DFT results

The (001) surface plane of Co3 Fe1 Ge1 [Cmcm] (film 7.9 angstroms in thickness) was studied in r²SCAN+rVV10, where its electron work function equals 4.8 eV.
Within r2SCAN meta-GGA, the (112̄0) surface plane of Ba1 Ga2 Mg1 Zn2 [P3̄m1] (film 6.6 angstroms in thickness) is found to have an electron work function of 3.4 eV.
The (10-10) surface of Hf2ZrC2N [P-3m1] (5.6 Å film) was studied in r²SCAN+SOC, where its electron work function equals 4.4 eV.
A (10-10) film of Hf3RhPd2Al3 (about 12 Å thick (on the ordered crystal's own axes)) was studied in HISS, where its electron work function equals 4.0 eV.
Within DFT-LDA, a (001) film of Rb (elemental rubidium) (~11 Å thick) is found to have an electron work function of 2.3 eV.
The (110) surface plane of Co2 Ge1 Zn1 [P4/mmm] (film 6.0 angstroms in thickness) was studied in HISS, where its electron work function equals 4.7 eV.
Within HISS, the (100) surface plane of Fe1 Ir1 Pt6 [I4/mmm] (film 7.7 angstroms in thickness) (remark: doubtful) is found to have an electron work function of 5.3 eV.
The (112̄0) surface plane of Hf1 N4 Nb1 Ta2 [P3m1] (film 6.0 angstroms in thickness) was studied in mBEEF, where its electron work function equals 4.0 eV.
Within HSE06 hybrid DFT, the (112̄0) surface plane of Mg2 Rh1 Sr1 [R3m] (film 9.2 angstroms in thickness) is found to have an electron work function of 3.2 eV.
The (010) surface plane of Ag1 Pt5 Zn6 [Cmmm] (film 6.0 angstroms in thickness) was studied in GGA-PBEsol (remark: doubtful), where its electron work function equals 4.9 eV.
A (10-10) film of In5 Ni1 Y3 (ca. 13 Å thick, in the ordered crystal's own setting, outermost In sites occupied by Cd) was studied in r2SCAN meta-GGA, where its electron work function equals 3.4 eV.
The (100) surface of Pt4Cu3 [I4/mmm] (6.8 Å film) was studied in r²SCAN+SOC, where its electron work function equals 4.8 eV.
Within BLYP, a (001) film of Ta4Au (about 11 Å thick ({110} on the underlying cubic axes), with V for the outermost Ta) is found to have an electron work function of 4.0 eV.
The (110) surface of Sc3Si [Pnma] (8.2 Å film) was studied in HSE06 hybrid DFT, where its electron work function equals 3.2 eV.
Within r2SCAN meta-GGA, a (10-10) film of Sc2FeCo3 (about 8 Å thick (on the ordered crystal's own axes), with Nb for the outermost Sc) (remark: doubtful) is found to have an electron work function of 4.3 eV.
A sheet of I1 Sc1 Te1 [P3m1] (layer count 4) was studied in DFT-LDA (remark: doubtful), where its electron work function equals 4.1 eV.
Within GGA-PBEsol, a (11-20) film of Al1 Co1 Ir2 (about 8 Å thick, with silver in place of the outermost aluminum) is found to have an electron work function of 4.8 eV.
The (11-20) surface of HgSbAs [P3m1] (15.8 Å film) was studied in r2SCAN meta-GGA, where its electron work function equals 4.2 eV.
A sheet of Cr2 Nb1 Se6 [C2/m] (layer count 2) was studied in HSE06 hybrid DFT, where its electron work function equals 6.0 eV.
The (100) surface of LaNiCuSi2 [P4/nmm] (6.1 Å film) was studied in HSE06 hybrid DFT, where its electron work function equals 3.8 eV.
The (001) surface plane of Pd2 Pt8 Rh1 [C2/m] (film 5.9 angstroms in thickness) was studied in GGA-PBEsol, where its electron work function equals 5.1 eV.
Within HSEsol, the (10-10) surface of Zr3Mn3Ge2Si [P-62m] (22.7 Å film) (remark: doubtful) is found to have an electron work function of 3.6 eV.
The (010) surface plane of Cu1 In3 [P2₁/m] (film 15.8 angstroms in thickness) was studied in HSE06 hybrid DFT, where its electron work function equals 4.1 eV.
Within r2SCAN meta-GGA, the (101) surface plane of Mg1 S4 Y8 [I4/m] (film 7.3 angstroms in thickness) is found to have an electron work function of 3.1 eV.